Simulation summary

YSc2Ga2N5 [Imm2, #44], +1.6% [001] uniaxial strain, lateral dimensions fixed by r2SCAN+D3(BJ) → calculated band gap 1.2 eV
indium sulphide [R-3m, #166], (0001) plane strained biaxially by +1.5% by PBE+D3(BJ) → calculated band gap 0.4 eV [measured: unstrained In2S3 (β, I41/amd): band gap = 2.0 eV (direct)]